We ran HSE06 on tantalum at the gallium position in ZB GaAs and found that its zero-phonon line for electron capture in charge state +1 is 0.79 eV, its Franck–Condon shift for electron capture at charge +1 is 0.11 eV, its mean energy of the phonons coupled to electron capture by a center of charge +1 is 27 meV, its emission maximum assuming radiative electron capture by a center of charge +1 is 0.69 eV and its FWHM at 300 K of the luminescence from electron capture by a centre of charge +1 is 0.19 eV. When an oxygen antisite on the fluorine site in monoclinic NaY(PO4)F (C2/m, no. 12) is calculated with r²SCAN with HSE06 band edges (remark: further charges may be stable), the zero-phonon line for electron capture in charge state 0 is 5.22 eV, the Franck–Condon shift for electron capture at charge 0 is 1.59 eV, the mean energy of the phonons coupled to electron capture by a center of charge 0 is 49 meV, the emission maximum assuming radiative electron capture by a center of charge 0 is 3.63 eV and the FWHM at 300 K of the luminescence from electron capture by a centre of charge 0 is 0.76 eV. When tungsten at the niobium position in tetragonal KNaLaNbO5 (P4/nmm, no. 129) is calculated with r²SCAN with HSE06 band edges, the zero-phonon line (ZPL) for hole capture at q = 0 is 4.23 eV, the reorganisation energy λ for hole capture by a centre of charge 0 is 1.11 eV, the mean energy of the phonons coupled to hole capture by a centre of charge 0 is 76 meV, the lower-bound estimate of the Huang–Rhys parameter S for hole trapping in charge state 0 is 14.7, the classical barrier for nonradiative hole capture in charge state 0 is 2.18 eV and the luminescence peak if a centre of charge 0 captures a hole radiatively is 3.12 eV. When interstitial As in diamond cubic Si (Fd-3m) is calculated with HSE06, the zero-phonon line for electron capture in charge state +1 is 0.67 eV, the Franck–Condon shift for electron capture at charge +1 is 0.19 eV, the mean energy of the phonons coupled to electron capture by a center of charge +1 is 30 meV, the emission maximum assuming radiative electron capture by a center of charge +1 is 0.48 eV and the FWHM at 300 K of the luminescence from electron capture by a centre of charge +1 is 0.24 eV.